r²SCAN+D3(BJ) predicts that Mo4ReS9Te [Cm] has a heat of formation of -0.8 eV atom⁻¹.
MACE-MPA-0+D3(BJ) (machine-learned potential) predicts that CdIn2GeAs4 [I-42m] has a heat of formation of -0.1 eV atom⁻¹.
SevenNet-0+D3(BJ) (machine-learned potential) gives a 2D form of ordered Hf0.4Zr0.2Ti0.4S2 [C2/m] (layer count 1) a heat of formation of -1.4 eV atom⁻¹.
SevenNet-l3i5 (machine-learned potential) gives Ni6Sn4InBi [Amm2] a heat of formation of -0.2 eV atom⁻¹.
r2SCAN gives Ti4Co3IrGe4 [Pm] a heat of formation of -0.6 eV atom⁻¹.
As measured, Sn2Sb2Se5 (phase not stated) has a formation enthalpy of -338.6 kJ/mol (298 K, EMF). TPSS predicts that Sn2Sb2Se5 [P-3m1] (remark: doubtful: it includes the strain energy of another functional's geometry) has a heat of formation of -0.4 eV atom⁻¹.
r2SCAN gives Cs4CrSeS3 [Cm] a heat of formation of -1.2 eV atom⁻¹.
HSE06 predicts that Hf3NbCN2 [Imm2] (remark: doubtful: it includes the strain energy of another functional's geometry) has a heat of formation of -1.2 eV atom⁻¹.
r2SCAN predicts that SbAsP6 [R3] has a heat of formation of 0.1 eV atom⁻¹.
MACE-MPA-0+D3(BJ) (machine-learned potential) gives a sheet of HgB2C8N8 [P-3m1] (1 layer) a heat of formation of 0.4 eV atom⁻¹.
LDA predicts that Si2CSn [P2/m] (remark: doubtful: it includes the strain energy of another functional's geometry) has a heat of formation of 0.4 eV atom⁻¹.
MS1 predicts that ordered Cs2K0.5Na0.5As [P-6m2] (remark: doubtful: it includes the strain energy of another functional's geometry) has a heat of formation of -0.3 eV atom⁻¹.
r²SCAN+rVV10 predicts that Fe4Pt [I4/m] (remark: doubtful: it includes the strain energy of another functional's geometry) has a heat of formation of -0.2 eV atom⁻¹.
r²SCAN+rVV10 gives PbMn2Br6 [C2/m] (remark: doubtful: it includes the strain energy of another functional's geometry) a heat of formation of -1.4 eV atom⁻¹.
HSE06 gives AuAgIn [P4/nmm] (remark: doubtful: it includes the strain energy of another functional's geometry) a heat of formation of -0.1 eV atom⁻¹.
vdW-DF3-opt2 gives Sb2SeTe2 [P2/m] a heat of formation of -0.1 eV atom⁻¹.